First-principles data

YSc(BO3)2 (R-3); r²SCAN; static dielectric constant 13
barium triselenide (BaSe3) (P-42_1m); r2SCAN and r2SCAN+rVV10; static dielectric constant 13
PtSe2O5 (C2/c); r2SCAN and r2SCAN+rVV10; static dielectric constant 7
K6HgSe4 (P6_3mc); r2SCAN and r2SCAN+rVV10; static dielectric constant 7
K2Pd3S4 (Fddd); r²SCAN; static dielectric constant 11
Cu2MgSiSe4 (I-42m); r²SCAN; static dielectric constant 9
BaMg2Sb2 (P-3m1); r2SCAN and r2SCAN+rVV10; static dielectric constant 14
thulium oxide (Tm2O3) (Ia-3); r²SCAN; static dielectric constant 12 [observed: static permittivity = 12.6 (polycrystal, 298 K)]
Bi2MgTe4 (R-3m); r2SCAN and r2SCAN+rVV10; static dielectric constant 41
KF·4H2O (P21/c); r2SCAN and r2SCAN+rVV10; static dielectric constant 4